Computed values

Formula	Space group	System	Method	Result
Pd6ZnAs2	C2/m	-	r²SCAN	interband ε2 (3 eV) 9.8; interband ε2 (5 eV) 6.5
monoclinic CsAgPuBr5	C2/c	-	r2SCAN+rVV10	nearest neighbours (Ag–Br) 2.67 Å; nearest neighbours (Pu–Br) 2.86 Å; nearest neighbours (Cs–Br) 3.53 Å
defect chalcopyrite CdIn2Se4	I-4	-	r2SCAN+rVV10	band centre from the valence band top (filled shells, Se 4p) -1.99 eV
trigonal Na3ReO5	P3121	-	r²SCAN	elastic constant (C11) 87.1 GPa; elastic constant (C12) 35.2 GPa; elastic constant (C13) 33.4 GPa; elastic constant (C33) 76.5 GPa; elastic constant (C44) 22.2 GPa; elastic constant (C14) 4.1 GPa
V5Mo4Co	P4/mmm	-	r²SCAN	reflectance (450 nm) 57 %; reflectance (550 nm) 58 %; reflectance (633 nm) 61 %; reflectance (650 nm) 61 %
Mg4NiCu3	P4/mmm	-	r²SCAN	reflectance (450 nm) 75 %; reflectance (550 nm) 75 %; reflectance (633 nm) 69 %; reflectance (650 nm) 68 %
orthorhombic NiGa2Al6	Immm	-	r²SCAN	field gradient Vzz (Ni) 1.15 ×10²¹ V/m²; field gradient's asymmetry (Ni) 0.18; quadrupole coupling size (Ni) 4.52 MHz; highest NQR line (Ni) 2.27 MHz; field gradient Vzz (Ga) -0.21 ×10²¹ V/m²; field gradient's asymmetry (Ga) 0.97
monoclinic LaTiTa3O11	C2	-	r²SCAN	electron density of states mass 9.2 m_e; effective density of conduction states at 300 K 7e+20 per cm³; distance to the next conduction band 0.01 eV; hole mass 3.9 m_e; hole density of states mass 4.1 m_e; effective density of valence states at 300 K 2.1e+20 per cm³
tetragonal YCuSi	I41md	-	r²SCAN	nearest neighbours (Cu–Si) 2.31 Å; nearest neighbours (Y–Cu) 3.05 Å
orthorhombic Mn3CuAl4	Pmmm	-	r²SCAN	elastic constant (C44) 73.4 GPa; elastic constant (C55) 107 GPa; elastic constant (C66) 119 GPa
La2Pt4Ge3P	P-4m2	-	r²SCAN	reflectance (450 nm) 42 %; reflectance (550 nm) 45 %; reflectance (633 nm) 48 %; reflectance (650 nm) 48 %
rhombohedral RbYSe2	R-3m	-	HSE06	calculated band gap 2.77 eV
monoclinic Ti2NbSe6	C2/m	-	r2SCAN+rVV10	unscreened plasma energy of free electrons 2.95 eV; least unscreened plasma energy over polarisations 0.98 eV; lowest plasmon 19.80 eV; sunlight absorbed by an opaque piece 59 %; daylight through a 10 nm film 64 %; width of hyperbolic range 0.12 eV
cubic TaCoRuSn	F-43m	119Sn Mössbauer parameters	r²SCAN	isomer shift against CaSnO3 or SnO2 (Sn) 1.09 mm/s; quadrupole splitting (Sn) 0.00 mm/s
orthorhombic Mg5TiZn6	Cmmm	-	r²SCAN	interband ε2 (3 eV) 17; interband ε2 (5 eV) 3.0
WPtCu	P4/nmm	-	r²SCAN	nearest neighbours (Cu–Cu) 2.47 Å; nearest neighbours (Pt–Cu) 2.69 Å; nearest neighbours (W–Pt) 2.73 Å